Compound  Case  Theory  Remark  ¹⁷O quadrupolar coupling constant C_Q [MHz]  Quadrupolar asymmetry
amorphous InGaZnO4 generated with a cooling rate of 270 K/ps  O atom (bonded to 1 In and 2 Ga; 2.68 Å from the defect) at an O vacancy (charge 0; the missing O was bonded to 1 In, 2 Ga and 1 Zn; nearest metals Ga at 1.5 Å, Zn at 1.7 Å, Ga at 2.4 Å, In at 2.5 Å and In at 3.5 Å)  r2SCAN meta-GGA  such values missed their lab check; a learned potential made the glass  -5.29  0.75